First-principles data

## lanthanum chromium phosphide LaCr2P2 (space group No. 139), (101) surface, 10.7 Å slab
DFT-r2SCAN results
computed E_gap: 0.00 eV

## Ti2IrRh (space group Cmcm)
DFT-r2SCAN results
density of states within about 0.2 eV of the Fermi energy: 0.429 states/eV per atom

## intermetallic Pt2PdIn4 (space group No. 166)
DFT-PBEsol results
volume per atom: 20.8 A^3/atom

## Ti5Ge3 (space group P63/mcm), Sr substituting for Ti (15-fold site), 1 in 20
DFT-r2SCAN results
a-axis length: 7.598 angstrom
c: 5.277 angstrom
average bond length at the dopant site (15 nearest neighbors): 3.177 angstrom
relative change in volume per atom: 3.526 %